crystal & symmetry & system & functional & result \\
\hline
CaCu2GeTe4 & Ama2 & - & PBEsol & density of states within about 0.4 eV of the Fermi level 0.500 states/eV per atom; energy relative to the I-42m order 41.18 meV/atom \\
HfZrO4 & P-4m2 & +2.4% biaxial strain in the (001) plane & r²SCAN & volume 11.5 Å³/atom \\
Ag3BrSe3Te & R3m & - & r²SCAN & lattice constant a 8.158 Å; lattice constant c 11.89 Å; density 5.580 g/cm³; mean distance to the nearest neighbour 2.604 Å \\
Ba3Sc2HfO9 & P-3m1 & - & rMS-RPBEl & density of states within about 0.4 eV of the Fermi level 0.794 states/eV per atom \\